Calculated properties

formula, symmetry, method, computed smallest direct gap [eV]
Pb4 S2 Se1 Te1, P3m1, DFT (PBEsol), 0.788